## PtCo3Ge2 in P-6m2
N12 results
heat of formation: -0.27 eV per atom

## PdO2F5 in P1, at 1 GPa
r2SCAN+D3(BJ) results
lattice parameter a: 3.967 Å
b lattice parameter: 4.711 Å
cell length c: 6.139 Å
calculated density: 4.066 g cm⁻³
mean nearest-neighbor separation: 1.729 Å
relative volume variation: -2.640 %